Simulation summary

crystal & symmetry & theory & average volume per atom [Å³/atom] \\
\hline
triclinic GaHg$_{2}$CuTe$_{2}$S$_{2}$ & P1, #1 & r2SCAN & 26.2 \\